DFT results

DFT-PBEsol predicts that Na2SrPbBr6 (space group R3) (remark: doubtful) has a hole conductivity effective mass (directional harmonic mean) of 2.208 m0. DFT-PBEsol predicts that Rb3Ag2I5 (space group Immm) has a hole conductivity effective mass (directional harmonic mean) of 0.745 m0, a Hill shear modulus of 6.68 GPa, a Young's modulus E in the Hill approximation of 17.56 GPa, a VRH Poisson's ratio of 0.315 and a longitudinal sound speed in the polycrystalline material of 2.257 km s⁻¹. r2SCAN-L predicts that AlInO6W (space group No. 149) has a hole conductivity effective mass (directional harmonic mean) of 0.976 m0. DFT-PBEsol predicts that AuCsO2 (space group No. 12) has a hole conductivity effective mass (directional harmonic mean) of 1.300 m0.